Calculated properties

removal of one fluorine atom from an isolated ZrF(NH2) molecule to leave Zr(NH2) by r2SCAN-D4//ωB97X-D3(BJ) (remark: not checked against measurements; a ground state's spin is unsure) -> bond dissociation energy at 0 K 6.86 eV
O interstitial in amorphous In-Zn-O (In:Zn = 1:1), at a site where it rests at charge 0 as a peroxide ion, with O bonded to In at 2.19 Å, In at 2.23 Å, In at 2.30 Å, and O bonded to Zn at 1.99 Å, In at 2.27 Å by DD-PBE0 (remark: a learned potential made the glass; not checked against measurements, and a related check on crystals missed; a single hole may be bound too weakly; one site in one model; includes a lasting rearrangement of the glass) -> effective correlation energy U -0.89 eV
P6_3mc ZnO with a substitutional H_O concentration of 8.8×10²⁰ cm⁻³ (2.08% of O sites), without spin-orbit coupling, r2SCAN cell size and shape kept as before doping, periodically spaced neutral dopants, local point group 3m by LAK on r2SCAN geometries (remark: not checked against measurements; another form is close in energy, and other methods may prefer it) -> dopant scattering potential for electrons (rms matrix element times cell volume, between states 0.60 Å⁻¹ apart and 1.05 eV from the band edge) 150 eV Å³
hydroxylated m-ZrO2(-111) slab carrying 4.5 bridging OH per nm², MoO2Cl2 adsorbed on a full inhibitor layer of butanethiol (bound by BuSH + OH* → C4H9S* + H2O; 3.0 per nm²), less one molecule per cell,, surface cell area 1.33 nm², p = 10 Pa by transition-state theory on rev-vdW-DF2//r2SCAN+rVV10 (remark: not checked against measurements; with estimated vibrations) -> log10 of the equilibrium fractional coverage by the intact molecule, ignoring reactions (400 °C) -0.4
Rh on Nb(110) in pseudomorphic registry, 1 ML coverage by r2SCAN+rVV10 -> work function 4.50 eV, shortest distance from the first layer to substrate Nb 2.57 Å, Bader charge per atom of the first layer -0.56 e, magnitude of the top layer's Hirshfeld spin moment per atom 0.00 μB, top layer's d-band centre relative to the Fermi level -1.55 eV
gas-phase protolysis Co(acac)2 + HCl → Co(acac)Cl + Hacac, Hacac: acetylacetone (enol), acac: acetylacetonate by PW6B95-D3(BJ)//ωB97X-D3(BJ) (remark: the same calculation in ωB97M-V missed its lab check on activation energies; the saddle lies below the separated products) -> activation enthalpy at 298 K (from separated reactants, quartet path) 5.7 kJ/mol
thermal ALD of IrAl on Al/Ir-terminated IrAl(110) from Ir(EtCp)(cod), then Al(C2H5)3, doses: 10 Pa for 2 s then 100 Pa for 10 s, with 5 s purges, cod: 1,5-cyclooctadiene by a mean-field microkinetic model on rev-vdW-DF2 (worse than guessing on published processes) (remark: this model missed its lab check; the model has no sink for the precursor's carbon, so any that stays limits growth; no growth of IrAl, with solid C favoured; that may be false, as this functional puts deposition too far uphill; not yet steady) -> net Al growth per cycle (300 °C) 0.0089 atoms/nm², net Ir growth per cycle (300 °C) 0.00 atoms/nm²
vacancy of Li at the 180° domain wall on (11-20) in R3c LiNbO3, Y-type wall, q = -1, defect at (0.25, 0.25, 0.25) in the rhombohedral cell of the paraelectric parent, 82 Å² of wall per defect by r2SCAN on r2SCAN+rVV10 geometries (remark: not checked against measurements) -> barrier for the same area of wall without the defect 0.214 eV
GaP (gallium phosphide), Co_Ga, charge state -1, 3 unpaired electrons by r²SCAN -> displacement of Co from the lattice site 0.00 Å
R-stacked bilayer MoS2 sliding from the AbA BcB to the AbA CaC configuration, anion sites in capitals, lowest plane first, at a biaxial strain of +2% by rev-vdW-DF2 (remark: not checked against measurements) -> lattice constant (fixed at the lone layer's with this strain) 3.226 Å, change in the electrostatic potential step (vacuum above minus below) 138.7 mV, switchable 2D polarization (half the magnitude of the change in the vertical dipole per area) 0.614 pC/m, 2D elastic constant C11 of one layer 119.1 N/m, 2D elastic constant C12 of one layer 28.6 N/m
free pair of neutral aluminum and vanadium atoms, lowest-energy electronic solution found, vs. two non-interacting atoms by scalar-relativistic r2SCAN (remark: not checked against measurements) -> interaction energy (0.15 Å apart) 10382.3 eV, interaction energy (0.2 Å apart) 5931.3 eV, interaction energy (0.25 Å apart) 3746.7 eV, interaction energy (0.3 Å apart) 2562.0 eV, interaction energy (0.35 Å apart) 1760.9 eV, interaction energy (0.4 Å apart) 1226.7 eV
β-Si3N4(0001) with 6.0 NH2 and 6.0 NH per nm², band of the N-H stretch of weakly hydrogen-bonded NH bonded to two Si (2 modes per cell) at the reacting site before the step N-H* + MoCl5 → N-MoCl4* + HCl, 1.5 nm² cell by rev-vdW-DF2 (remark: not checked against measurements) -> infrared intensity (per cell, field normal to the surface) 25 km/mol
adsorbate-free W (110) facet, Cl atom (in Cl3W; bonded to W, and to 2 W of the surface) of reacted WCl5 (split into Cl3W (on W) and 2 × Cl (on W)), θ = 0.88 nm⁻² by RPBE ΔSCF on r2SCAN+rVV10 geometries (remark: not checked against measurements; other products may be lower) -> core-level Cl 2p3/2 binding-energy shift (relative to Cl bonded to H in gaseous HCl, after adding the adsorbate-free surface's work function) -3.15 eV
bare (0001) face of ruthenium, tricarbonyl(2,3-dimethylbutadiene)ruthenium adsorbed on a full inhibitor layer of 3-hexyne (bound by hexyne → C6H9* + ½ H2; 3.2 per nm²), less one molecule per cell,, surface cell area 1.57 nm², p = 10 Pa by transition-state theory on r2SCAN+rVV10 (remark: not checked against measurements; the adsorbed precursor has a lower state, perhaps behind a barrier; with estimated vibrations) -> log10 of the equilibrium fractional coverage by the intact molecule, ignoring reactions (250 °C) -10.1
amorphous In-Ga-Zn oxide (In:Ga:Zn = 2:1:2), O atom (bonded to 1 Ga and 3 Zn; 3.00 Å from the defect) at an O vacancy holding two H (charge +2; as one H on metal and a hydroxyl; the missing O was bonded to 1 In, 1 Ga and 2 Zn; nearest metals Zn at 1.8 Å, Zn at 2.0 Å, Ga at 2.2 Å, In at 2.9 Å and Zn at 3.3 Å) by LAK on r2SCAN geometries (remark: such values missed their lab check; a learned potential made the glass) -> quadrupole coupling C_Q of ¹⁷O 2.50 MHz
a-InGaZnO (In:Ga:Zn = 5:1:3), O atom (bonded to 4 In; 3.91 Å from the defect) at an O vacancy holding two H (charge 0; as two H on metals; the missing O was bonded to 3 In and 1 Ga; nearest metals Ga at 1.9 Å, In at 2.3 Å, In at 2.3 Å, In at 2.4 Å and In at 3.5 Å) by HSE06 on r2SCAN geometries (remark: such values missed their lab check; a learned potential made the glass) -> quadrupole coupling C_Q of ¹⁷O 2.57 MHz